DFT results

| Crystal | Space group | Theory | Remark | E_f [eV/atom] |
|---|---|---|---|---|
| Pd3AgCu2Au2 | R3m | HSE06 hybrid DFT | doubtful: it includes the strain energy of another functional's geometry | -0.11 |
| Br₂I₄Rb₂W | No. 139 | r2SCAN meta-GGA | - | -1.06 |